| crystal | system | theory | remark | D(E) averaged from about 0.2 eV below to about 0.2 eV above EF [states/eV per atom] |
|---|---|---|---|---|
| rock-salt lanthanum arsenide | uniaxial strain ∥ [111]: +1% | PBEsol | doubtful | 0.115 |